hydroxylated m-ZrO2(001) (7.5 bridging OH nm⁻²) after exchange of 0.9 OH nm⁻² for Cl, 1.07 nm² cell by r²SCAN+rVV10 (remark: from a provisional projection) -> mean Cl-Zr ICOHP for added Cl bonded to 2 Zr -2.71 eV, ICOBI-derived mean bond order of Cl–Zr bonds formed by added Cl having 2 Zr in the first coordination shell 0.43